Calculated properties

## interstitial H in a-InGaZnO₄ cooled at a rate of 3 K ps⁻¹, charge -1, as a hydroxyl whose O is bonded to Zn at 1.99 Å, In at 2.32 Å, with the next O 2.29 Å from H
r²SCAN results
remark: a learned potential made the glass; this method's wavenumbers just missed their lab check
harmonic O-H stretch wavenumber: 3786 cm-1
O-H bond length: 0.962 Å
Bader charge of H: 0.56 e

## gas-phase reaction Ga(OEt) → Ga(OH) + C2H4
PBE0-D3(BJ) results
remark: not checked against measurements
reaction enthalpy at 298 K: 66.2 kJ/mol
reaction entropy at 298 K and 1 bar: 143 J/(mol K)

## aluminium (Fm3̄m, No. 225), hafnium on a lattice site (Hf(Al))
r²SCAN results
relaxation volume (216-site supercell): 8.2 Å³
distance from the defect atom to the nearest Al atom: 2.86 Å

## S substituting for Ti at the metastable form of the coincidence interface of C54 TiSi2(001) with N-terminated TiN(111), substituting on the most compressed Ti site, one solute atom per 1.38 nm², matched at 7:19 surface cells, rotated by 4.2°, TiN strained by -3.1% and -3.6%, with a the shortest axis and c the longest
r²SCAN results
remark: not checked against measurements; an idealized interface, with no sites tried inside the TiN; the clean interface may be only metastable; the solute relaxes over 1 Å off that site
segregation energy from a substitutional site in bulk TiSi2 (negative if bound): -1.75 eV

## clean Si(001)-(2×1) under +3.0% biaxial strain, reaction Ge2H6(g) → GeH3* + GeH3* (dissociative adsorption; the two halves go to facing atoms of two dimer rows) at whichever two nearby dimer atoms give the lowest path (bare Si and bare Si), 2.51 nm² cell
transition-state theory on rev-vdW-DF2//r²SCAN+rVV10 results
remark: r2SCAN+rVV10 missed its lab check on barriers; the path was followed in a higher electronic state
log10 of the rate constant of crossing the barrier in s⁻¹ (from the adsorbed state, 800 °C): 10.0
log10 of the rate constant of crossing the barrier in s⁻¹ (from the adsorbed state, 1000 °C): 10.4

## amorphous mixed oxide of indium, gallium and zinc in the atomic proportions 1:2:1, O atom (bonded to 2 Ga and 1 Zn; 3.06 Å from the defect) at interstitial H (charge +1; as a hydroxyl; nearest metals Ga at 2.5 Å, In at 2.7 Å, Zn at 2.7 Å, In at 2.9 Å and Ga at 2.9 Å)
LAK on r²SCAN geometries results
remark: such values missed their lab check; a learned potential made the glass
quadrupole coupling C_Q of ¹⁷O: 4.93 MHz

## HfF₄ (100) surface, ligand transfer F* + BBr3 → Br* + BFBr2, which hands Br to a top Hf atom (originally bonded to 6 F), 1.52 nm² cell
r²SCAN+rVV10 results
remark: this method missed its lab check on barriers; a lower path may exist
activation barrier (from the adsorbed state): 0.41 eV
transition-state energy (relative to the separated reactants): -0.32 eV
reverse barrier (from the adsorbed products): 0.35 eV
overall barrier (largest rise from any state to a later one, desorption included): 0.41 eV

## A-type lanthanum sesquioxide, ruthenium on the lanthanum site (Ru(La))
HSE results
remark: a further charge may be stable; the carriers may be the host's own; a charge may not be stable
highest stable charge: 5 e

## ZrO₂:Sr (Pca2₁, 3.12% cation-site substitution, 1.56% of O sites vacant for charge balance), (001) film at +3% biaxial strain, one quasi-random Zr31SrO63 cell, single domain, axis 1 the long one and 3 along the polarization as counted from fluorite
DFT-LDA results
remark: not checked against measurements
elastic constant C44: 75 GPa
elastic constant C55: 59 GPa
elastic constant C66: 87 GPa

## ordered GeSe₀.₇₅S₀.₂₅ (P1̄, No. 2), aluminum on the germanium site (Al(Ge)), an ordered alloy, on the 2i site with 1 S + 2 Se neighbours at a mean 2.53 Å
r²SCAN+rVV10 with HSE06 band edges results
remark: a charge may not be stable; such peaks were too low in GaN; this method missed its lab check on levels
emission peak if radiative (hole capture at charge -1): 0.45 eV

## otherwise H-terminated 4H-SiC(0001) with bilayer steps, reaction C3H8(g) → CH(CH3)2* + H* (dissociative adsorption) at two neighbouring atoms of a step's edge (bare C and bare C), 2.62 nm² cell
r²SCAN+rVV10 results
remark: this method missed its lab check on barriers; a spin crossing wasn't calculated
activation barrier (from the adsorbed state): 0.58 eV
transition-state energy (relative to the separated reactants): 0.32 eV
reverse barrier: 2.31 eV
overall barrier (largest rise from any state to a later one): 0.58 eV

## ZnEt2 adsorbed on hydroxylated α-Al2O3(0001), with 15.3 bridging OH per nm², coverage 0.73 per nm², intact
r²SCAN+rVV10 results
net Bader charge on the adsorbate: -0.03 e
vacuum level shift on adsorption: 0.50 eV